[r²SCAN] Ti4GeC2Sb [P-6m2, no. 187]: density = 6.033 g/cm³, mean distance to the nearest neighbour = 2.309 Å, lattice constant a = 3.163 Å, lattice constant c = 13.02 Å, mean distance from the Ti site to its 3 nearest neighbours = 2.143 Å